Computed values

Compound  Symmetry  Functional  Remark  Pb₂Sn₂S₃Te–Pb₂Sn₂Se₃Te mixing energy (Amm2 endmembers as reference) [meV per atom]
Pb₂Sn₂Se₂STe  Amm2  r2SCAN+rVV10  doubtful: the cell and its end members may not have kept one structure  6.091